{"compound": "FePt4", "space_group": "I4/m", "method": "HISS", "calculated bandgap [eV]": 0.00}
{"compound": "AlHf2", "space_group": "I4/mcm, #140", "method": "HSE06 hybrid DFT", "calculated bandgap [eV]": 0.00}
{"compound": "Zn3MgSe2Te2", "space_group": "Cmm2, #35", "method": "B1WC", "calculated bandgap [eV]": 2.00}
{"compound": "Ga6Se5S", "space_group": "Cm", "system": "sheet, 2 layers", "method": "GLLB-SC", "calculated bandgap [eV]": 2.67}